Calculated properties

formula	space group	case	theory	remark	result
ScIn2CrO6	R3	-	PBEsol+U+SOC	-	highest spin moment of any atom 2.996 Bohr magnetons; maximum absolute m_orb over all atomic sites 0.030 Bohr magnetons
CaGa4O7	#15	molybdenum at the gallium position (MoGa) (site 2 of 2), 1 in 16	BEEF-vdW	doubtful: differences from other cells or methods may come from unequal k-meshes, smearings or other settings	highest spin moment of any atom 0.923 Bohr magnetons
Rb2MnHgCl6	#148	-	TASK	not the ground state	highest spin moment of any atom 4.597 Bohr magnetons
H2MnAsO5	#15	-	SCAN+rVV10	not the ground state	highest spin moment of any atom 3.685 Bohr magnetons